First-principles data

Crystal, Space group, System, Method, Remark, Result
pristine NiAl(110), -, "Mo atom (bonded to 2 O and 2 Cl, and to Ni of the surface) of intact adsorbed MoO2Cl2, coverage = 1.08/nm2", r2SCAN on r2SCAN+rVV10 geometries, -, "ground-state Bader charge of Mo 1.75 e; Bader atomic charge q(Mo) in the core-hole final state, hole charge counted 1.31 e; ΔN_Bader of the adsorbate (core-hole state minus ground state, overestimates charge transfer) 1.22"
Ir, No. 225, Mo replacing Ir at the coherent twin interface with (111) twin plane, r²SCAN, -, "Bader charge on Mo at the site closest to the fault plane 1.21 e; d_min(Mo–X) at the site nearest the fault plane, X = any neighboring atom 2.696 Å; QTAIM charge of Mo at a site remote from the fault 1.22 e; shortest bond length of Mo in the bulk-like region away from the fault 2.7 Å; relaxation volume far from the fault 0.9 Å3"
hafnium nitride (HfN), No. 225, Moᵢ migration, r²SCAN, -, Bader charge on Mo in the most stable configuration 0.22 e; Mo magnetic moment in the lowest-energy configuration 0.0 Bohr magnetons; defect relaxation volume in the ground state 26.3 Å3; closest Mo-N contact in the lowest-energy structure 2.05 Å; closest Mo-Hf contact in the lowest-energy structure 2.23 Å
Ru(0001) with a quarter monolayer of atomic oxygen adsorbed at hcp hollows in a (2×2) arrangement, -, "Mo atom (in ClMoO2; bonded to 2 O and Cl, and to O of the surface) of the adsorbed product of the step MoO2Cl2 → MoO2Cl* + Cl*, coverage = 0.99/nm2", r2SCAN on r2SCAN+rVV10 geometries, the product may have lower forms, "ground-state Bader charge of Mo 2.29 e; Bader atomic charge q(Mo) in the core-hole final state, hole charge counted 1.86 e; ΔN_Bader of the adsorbate (core-hole state minus ground state, overestimates charge transfer) 1.16"
"hydroxylated monoclinic HfO₂(1̄11) surface (2.3 terminal OH/nm², 2.3 bridging OH/nm²)", -, "Mo atom (in Cl3MoO; bonded to O and 3 Cl, and to 2 O of the surface) of the adsorbed product of the step O-H* + MoOCl4 → O-MoOCl3* + HCl, coverage = 0.76/nm2", r2SCAN on r2SCAN+rVV10 geometries, "the product may have lower forms; less sure, as electrons probably drifted into a level that the hole pulls down", "Bader atomic charge q(Mo) in the core-hole final state, hole charge counted 2.21 e; ΔN_Bader of the adsorbate (core-hole state minus ground state, overestimates charge transfer) 0.60"
"(2×1)-reconstructed Si(100) surface with one Si–OH and one Si–H per dimer, all Si–OH on the same side of the row", -, "Mo atom (in ClMoO2; bonded to 2 O and Cl, and to O of the surface) of the adsorbed product of the step O-H* + MoO2Cl2 → O-MoO2Cl* + HCl, coverage = 0.85/nm2", r2SCAN on r2SCAN+rVV10 geometries, the product may have lower forms, ground-state Bader charge of Mo 2.55 e
Mo(110)-(2×1) with 0.5 ML of O in threefold hollow sites, -, "surface Mo atom (bonded to O and 10 Mo, and to N of the adsorbate; 1.0 Å below the adsorbate-free surface's top heavy atom) beside reacted N2O (split into N2 (on Mo) and O (on Mo)), coverage = 0.89/nm2", r2SCAN on r2SCAN+rVV10 geometries, other products may be lower, "ground-state Bader charge of Mo 0.52 e; Bader atomic charge q(Mo) in the core-hole final state, hole charge counted 0.09 e"
bare Rh(111) slab, -, "Mo atom (in Cl4Mo; bonded to 4 Cl, and to 3 Rh of the surface) of the adsorbed product of the step MoCl5 → MoCl4* + Cl*, coverage = 1.01/nm2", r2SCAN on r2SCAN+rVV10 geometries, the product may have lower forms, ground-state Bader charge of Mo 1.39 e; ground-state local spin moment of Mo 1.18 Bohr magnetons
interstitial Mo in amorphous SiBCN containing 8% H, -, "charge: +1, configurational average over supercells", r²SCAN, the glass is a bond-switching model; the guest binds to a flaw of the glass in some cells, atoms-in-molecules charge of Mo in the pre-migration state 1.37 e; total spin magnetic moment at the initial NEB endpoint 1.7 Bohr magnetons; nearest-neighbour distance of Mo in the initial state of migration 2.01 Å; distortion energy of the amorphous matrix in the initial state of migration 3.10 eV
single interstitial Mo atom in a-In₂O₃, -, "q = +6, average of the lowest-energy sites of the cells", r²SCAN, a learned potential made the glass, q_Bader(Mo) 2.81 e; net magnetic moment (spin) 0 Bohr magnetons
Rh-Al compound RhAl, No. 221, "Mo_Al at the (110) APB, displacement vector 1/2[11̄1], after lateral displacement from the ideal structure", r²SCAN, -, "Bader charge on Mo at the site closest to the fault plane 0.82 e; d_min(Mo–X) at the site nearest the fault plane, X = any neighboring atom 2.504 Å; QTAIM charge of Mo at a site remote from the fault 0.73 e; shortest bond length of Mo in the bulk-like region away from the fault 2.629 Å; relaxation volume far from the fault 5.9 Å3"
an extra Mo atom in phosphosilicate glass with one P to eight Si, -, "charge 0, mean over cells' lowest sites", r²SCAN, the glass is a bond-switching model, q_Bader(Mo) 2.04 e; net magnetic moment (spin) 0 Bohr magnetons